Within r²SCAN, K3PbRh3O8 (potassium lead rhodium oxide) (space group R-3m) is found to have an effective hole mass parallel to the ab plane of 3.1 mₑ.

Within r²SCAN+rVV10, C40H28O2P2 (space group P-1) is found to have a hole effective mass along the a axis of 5.5 mₑ.

NaTlCuBr3 (sodium thallium copper bromide) (space group P21/m) was studied in r²SCAN+rVV10, where its hole effective mass along b equals 2.2 mₑ.

Rb3BO3 (space group P21/c) was studied in r²SCAN, where its m* of holes at 13° from the normal to (100) equals 16 mₑ and its hole effective mass along b equals 26 mₑ.